First-principles data

GeH2(OH)2⁻(g) → GeH(OH)2(g) + H⁻(g)
functional: ωB97M-V//ωB97X-D3(BJ)
remark: not checked against measurements; the ion is at best metastable
dissociation energy at 0 K: 2.10 eV

gas-phase fragmentation of the P(CF3)3⁻ anion to P(CF3)2⁻ and neutral CF3
functional: ωB97M-V//ωB97X-D3(BJ)
remark: not checked against measurements
dissociation energy at 0 K: 0.85 eV

gas-phase dissociation nPrOH⁺ → nPr + OH⁺, parent molecule: 1-propanol
functional: ωB97M-V//ωB97X-D3(BJ)
remark: not checked against measurements
dissociation energy at 0 K: 7.21 eV

gas-phase dissociation GaF3(thf)⁺ (in loosely held pieces) → GaF2(thf)⁺ + F, thf: tetrahydrofuran
functional: ωB97M-V//ωB97X-D3(BJ)
remark: not checked against measurements
dissociation energy at 0 K: 2.01 eV

GaOBr⁺ → O⁺ + GaBr in the gas phase
functional: ωB97M-V//ωB97X-D3(BJ)
remark: not checked against measurements
dissociation energy at 0 K: 6.92 eV

gas-phase fragmentation of the Ru(CO)3(PF3)⁻ anion to Ru(CO)3⁻ and neutral PF3
functional: ωB97M-V//ωB97X-D3(BJ)
remark: not checked against measurements
dissociation energy at 0 K: 2.09 eV

dissociation of Ni(CO)3(PH3)⁺ into Ni(CO)2(PH3) and CO⁺ in the gas phase
functional: ωB97M-V//ωB97X-D3(BJ)
remark: not checked against measurements; the double hybrid and the other functionals disagree
dissociation energy at 0 K: 8.05 eV

unimolecular gas-phase decomposition of the rearranged BOCl2 monocation to BOCl⁺ + Cl
functional: ωB97M-V//ωB97X-D3(BJ)
remark: not checked against measurements
dissociation energy at 0 K: 2.92 eV